Simulation summary

[DFT (r2SCAN)] InGaZnO4 in a low-density amorphous state at 4.75 g/cm³, In atom (neighbours O at 2.06, 2.07 and 2.07 Å; nearest metal Ga at 3.05 Å; 1.63 Å from the defect) with the most spin in its sphere at an O vacancy (charge +1; the missing O was bonded to 2 In and 1 Ga; nearest metals In at 1.6 Å, Ga at 1.9 Å, Zn at 2.5 Å, In at 2.8 Å and Ga at 3.0 Å) (remark: not checked against measurements; a learned potential made the glass; this method's Ga and In couplings were 30 to 70% too small in two measured radicals; the isotropic part lacks core polarization; this form is never the stable one in HSE06): isotropic ¹¹⁵In hyperfine coupling = 1865 MHz, principal ¹¹⁵In hyperfine value (smallest in size) = 1774 MHz, principal ¹¹⁵In hyperfine value (middle in size) = 1783 MHz, principal ¹¹⁵In hyperfine value (largest in size) = 2039 MHz